First-principles data

At the r²SCAN level, monoclinic LiPdAu$_2$O$_4$ (No. 10) (nonmagnetic calculation) shows a D$_{calc}$ of 9.91 g/cc, a cohesive energy of 3.61 eV atom⁻¹ and a density of states at the Fermi energy of 0.198 per eV per atom.